1. orthorhombic dinickel silicide in Pnma, one extra Mg atom, on a Ni site, having kicked out the Ni atom: r2SCAN partial charge on magnesium from Bader analysis 1.63 e, local magnetic moment on Mg 0 Bohr magnetons, Ω_rel 25.0 Å^3, minimum Mg-Si distance 2.55 Å, minimum Mg-Ni distance 2.59 Å
2. cleavage of the Si–N bond of the silicon nitride cluster model SiF3-N(SiH3)2 by HF in aqueous solution, microsolvated by 4 extra waters, 1 mol/L etchant, associative route: PBE0-D3(BJ)/SMD//B3LYP-D4 (remark: this method missed its lab check; in ωB97M-V/SMD it lies below a neighboring minimum, so is no barrier from that side) Gibbs free energy of the first transition state (Si-F bond formation and H transfer) relative to the separated reactants at 25 °C 36.0 kJ mol⁻¹
3. wurtzite GaN in P63mc, Al on Ga's site next to Mn on Ga's site, charge +1, spin 3/2, about C1 symmetry, nucleus: Al with 4 N at 1.88 to 1.90 Å, part of the defect, 3.21 Å from the atom with the most spin: HSE06 (remark: the isotropic part lacks core polarization) isotropic component of the aluminum-27 hyperfine interaction 6.25 MHz, axial part b of the aluminum-27 hyperfine interaction (A∥ = A_iso + 2b) 0.77 MHz
4. amorphous In-Ga oxide (In:Ga = 1:5), O atom (neighbours Ga at 1.83 Å (which has 4 O), Ga at 1.97 Å (5 O), In at 2.07 Å (4 O); 2.43 Å from the defect) at an O vacancy holding one H (charge +1; as H on metal; the missing O was bonded to 1 In and 2 Ga; nearest metals Ga at 1.7 Å, In at 2.2 Å, Ga at 2.8 Å, Ga at 3.0 Å and Ga at 3.3 Å): HSE06 ΔSCF on r2SCAN geometries (remark: not checked against measurements; a learned potential made the glass; includes a lasting rearrangement of the glass; without the cell's charged background, about 0.2 eV higher per unit of positive charge) core-electron binding energy shift ΔCEBE of O 1s from the O mean in the defect-free film 0.47 eV